Computed values

monoclinic Ta2NbAsO10 [Cm]
functional: DFT (PBEsol)
mean distance from the As site to its 5 nearest neighbours: 1.827 Å